DFT results

* SiMe3(NMe2) adsorbed on Ge(100)-(2×1), with one Cl on each dimer atom, coverage 0.78 per nm², intact: ωB97M-V//r²SCAN+rVV10 (remark: not checked against measurements) adsorption energy, negative when adsorption is favourable -0.47 eV
* AlCl3 adsorbed on Si(100)-(2×1), with one H on each dimer atom, coverage 0.85 per nm², intact: ωB97M-V//r²SCAN+rVV10 (remark: not checked against measurements; counts from the monomer, though the vapour can be largely dimers) adsorption energy, negative when adsorption is favourable -0.81 eV
* RuCp2 adsorbed on Ru(0001) precovered with 5.0 O per nm², 1.59 nm² cell: optB88-vdW//rev-vdW-DF2 (remark: the same calculation in rev-vdW-DF2 missed its lab check on clean surfaces) surface binding energy of the adsorbate, E_b (negative if bound) -1.11 eV, weakening of adsorption relative to the clean surface (positive if weaker) -0.03 eV
* O₂ on W(110) precovered with 0.5 ML O in threefold hollow sites, (2×1) cell, coverage 0.88 per nm², intact: r²SCAN+rVV10 (remark: not checked against measurements; a lower site may have been missed; at best metastable, as a reacted form is lower in r2SCAN+rVV10) adsorption energy, negative when adsorption is favourable -3.16 eV
* atomic O adsorbed on TiN(111), with a full layer of F in the places of the next N, coverage 1.08 per nm²: rev-vdW-DF2 (remark: not checked against measurements; an idealized termination; a bond of the surface opens) adsorption energy, negative when adsorption is favourable -5.99 eV, E(adsorbate/surface) − E(surface) − ½E(O₂) -2.90 eV
* Pt(MeCp)Me3 adsorbed on fluorinated α-Al2O3(0001), with 15.3 bridging F per nm², coverage 0.73 per nm², intact: ωB97M-V//r²SCAN+rVV10 (remark: not checked against measurements) adsorption energy, negative when adsorption is favourable -0.53 eV
* BHI2 adsorbed on Mo(110): rev-vdW-DF2 (remark: this method missed its lab check; some starts fell apart, so it may be short-lived) surface binding energy of the adsorbate, E_b (negative if bound) -1.40 eV, energy of formation from HI(g), BH₃(g) and H₂(g) -2.67 eV
* H₂O on fluorinated r-TiO₂(110) with terminal and bridging F densities of 5.2 and 5.2 nm⁻², coverage 0.87 per nm², intact: RPA@PBEsol//r²SCAN+rVV10 (remark: not checked against measurements; depends on the slab's thickness; the surface is metastable, as it has a lower form) adsorption energy, negative when adsorption is favourable -0.36 eV
* AlMe2Cl adsorbed on α-cristobalite SiO2(101) with 4.9 NH2 per nm², coverage 0.61 per nm², intact: RPA@PBEsol//r²SCAN+rVV10 (remark: not checked against measurements; counts from the monomer, though the vapour can be largely dimers; the surface is metastable, as it has a lower form) adsorption energy, negative when adsorption is favourable -1.62 eV
* pyridine adsorbed on bare NiAl(110), coverage 1.08 per nm², intact: rev-vdW-DF2 (remark: the same calculation in r2SCAN+rVV10 missed its lab check) adsorption energy, negative when adsorption is favourable -1.04 eV
* cyclo[C(CH₂CH₃)CH₂CH₂CH₂CH]* on Al-terminated RuAl(100): optB88-vdW//rev-vdW-DF2 (remark: the same calculation in rev-vdW-DF2 missed its lab check) surface binding energy of the adsorbate, E_b (negative if bound) -1.11 eV, formation energy with CH₄(g) and H₂(g) as reference states 4.76 eV
* atomically adsorbed iodine on the Si termination of tetragonal MoSi₂(112) after preadsorption of 7.3 Si atoms per nm², 1.24 nm² cell: r²SCAN+rVV10//rev-vdW-DF2 (remark: the same calculation in rev-vdW-DF2 missed its lab check on clean surfaces; the surface itself rearranges; the layer rearranges into a lower form than its reference; the search may have missed a lower arrangement of the layer) surface binding energy of the adsorbate, E_b (negative if bound) -2.73 eV, weakening of adsorption relative to the clean surface (positive if weaker) 0.07 eV
* HCOOH adsorbed on fluorinated monoclinic HfO2(-111), with 18.3 F per nm², coverage 0.76 per nm², intact: HSE06-D3//r²SCAN+rVV10 (remark: not checked against measurements; the surface is metastable, as it has a lower form; a bond of the surface opens) adsorption energy, negative when adsorption is favourable -1.26 eV
* H₂S adsorbed on the (101̄0) face of β-Si₃N₄ carrying 4.5 × 10¹⁴ cm⁻² NH₂ and 4.5 × 10¹⁴ cm⁻² NH, coverage 0.76 per nm², intact: r²SCAN+rVV10 (remark: not checked against measurements) adsorption energy, negative when adsorption is favourable -0.44 eV
* MeSO3H adsorbed on hydroxylated monoclinic ZrO2(-111), with 4.5 bridging OH per nm², coverage 0.75 per nm², intact: HSE06-D3//r²SCAN+rVV10 (remark: not checked against measurements; at best metastable, as a reacted form is lower in r2SCAN+rVV10; a bond of the surface opens) adsorption energy, negative when adsorption is favourable -1.43 eV
* Ir(EtCp)(cod) adsorbed on Ir(111) precovered with 5.6 NH per nm², 1.61 nm² cell, cod: 1,5-cyclooctadiene: RPBE//rev-vdW-DF2 (remark: the same calculation in rev-vdW-DF2 missed its lab check on clean surfaces; the layer has a lower arrangement that the search missed; the search may have missed a lower arrangement of the layer) surface binding energy of the adsorbate, E_b (negative if bound) 0.46 eV